Calculated properties

At the r2SCAN on r2SCAN+rVV10 geometries level, the reaction Si-H + H2O → Si-OH + H2 of one molecule with one Si-H bond in hydrogenated amorphous silicon carbide (SiC:H) with 42% H (modelled as Si40C44H60) (at one 1.48 Å bond picked as typical, with the attacked Si bonded to H at 1.48, C at 1.92, C at 1.93 and C at 2.03 Å, and the leaving H to 1 Si) (remark: not checked against measurements; the glass is a bond-switching model) shows a reactant complex energy with respect to the isolated molecule and the empty glass of 0.00 eV. According to PBE0-D3(BJ) on r2SCAN+rVV10 geometries, the reaction B-N + H2 → B-H + H-N of one molecule with one B-N bond in amorphous SiBCN with 8% H (modelled as Si28B24N54C8H10) (at one 1.44 Å bond picked for a low product, with the attacked B bonded to 2 N and 1 C, and the leaving N to 1 H and 2 B at angles of 104° and 114° to the bond) (remark: not checked against measurements; the glass is a bond-switching model; this glass's gap and easiest reactions may be those of defects) has a reactant complex energy with respect to the isolated molecule and the empty glass of 0.00 eV. At the r2SCAN+rVV10 level, the reaction Si-N + HF → Si-F + H-N of one molecule with one Si-N bond in amorphous SiOCN with 11 at.% H (Si40O40N18C10H14 model) (one representative bond, length 1.72 Å, reacting Si center with 2 O and 2 N neighbors, departing N with 3 Si at 122° and 127° relative to the bond) (remark: not checked against measurements; the glass is a bond-switching model) shows a reactant complex energy with respect to the isolated molecule and the empty glass of -0.48 eV. According to PBE0-D3(BJ) on r2SCAN+rVV10 geometries, the reaction P-O + H2 → P-H + H-O of one molecule with one P-O bond in phosphosilicate glass with one P to eight Si (modelled as Si32P4O74) (at one 1.55 Å bond picked for a low transition state, with the attacked P bonded to 4 O, and the leaving O to 1 P and 1 Si at an angle of 147° to the bond) (remark: not checked against measurements; the glass is a bond-switching model) has a reactant complex energy with respect to the isolated molecule and the empty glass of -0.03 eV.